crystal; space group; system; theory; remark; result
InGaZnO4; P2/m; F on O's site next to Li on Zn's site, with its cations ordered, on the O site with 3 In + 1 Zn neighbours at a mean 2.12 Å, net spin 1 μB at charge +1 and 0 μB at charge 0, in a metastable form at charge +1; HSE06 hybrid DFT; such values missed their lab check; "effective phonon energy ħΩ in charge state +1, along the +1/0 configuration coordinate 28 meV; lattice relaxation energy in charge state 0, starting from the relaxed structure of charge state +1 1.19 eV; Huang–Rhys factor S for relaxation in charge state 0 from the geometry of charge state +1 31; effective phonon energy ħΩ in charge state 0, along the +1/0 configuration coordinate 34 meV; emission bandwidth at 0 K for electron capture by a center of charge +1 0.54 eV"
baddeleyite (zirconia); -; Cu_{Zr} center, total magnetic moment 2 μB for q = +1 and 1 μB for q = 0; DD-r2SCAN; "the same atoms are lower as another defect; such values missed their lab check"; "effective phonon energy ħΩ in charge state +1, along the +1/0 configuration coordinate 29 meV; lattice relaxation energy in charge state 0, starting from the relaxed structure of charge state +1 1.09 eV; Huang–Rhys factor S for relaxation in charge state 0 from the geometry of charge state +1 27; effective phonon energy ħΩ in charge state 0, along the +1/0 configuration coordinate 34 meV; emission bandwidth at 0 K for electron capture by a center of charge +1 0.50 eV"
ordered Hf0.5Zr0.5O2; Pc; N_{i} center, total magnetization (μB): 0 for q = +5, 1 for q = +4, metastable minimum for q = +5; r2SCAN meta-GGA; "one charge is never the lowest (negative U); an unsure charge correction; one charge would lose its carrier to a band; a lower structure may be missing; such values missed their lab check"; "effective phonon energy ħΩ in charge state +5, along the +5/+4 configuration coordinate 33 meV; lattice relaxation energy in charge state +4, starting from the relaxed structure of charge state +5 1.46 eV; Huang–Rhys factor S for relaxation in charge state +4 from the geometry of charge state +5 36; effective phonon energy ħΩ in charge state +4, along the +5/+4 configuration coordinate 36 meV; emission bandwidth at 0 K for electron capture by a center of charge +5 0.48 eV"
wurtzite GaN; P63mc; Be on Ga's site next to Ca on Ga's site, net spin 1 μB at charge +1 and 0 μB at charge 0; DD-r2SCAN; such values missed their lab check; "effective phonon energy ħΩ in charge state +1, along the +1/0 configuration coordinate 48 meV; lattice relaxation energy in charge state 0, starting from the relaxed structure of charge state +1 1.13 eV; Huang–Rhys factor S for relaxation in charge state 0 from the geometry of charge state +1 24; effective phonon energy ħΩ in charge state 0, along the +1/0 configuration coordinate 45 meV; emission bandwidth at 0 K for electron capture by a center of charge +1 0.57 eV"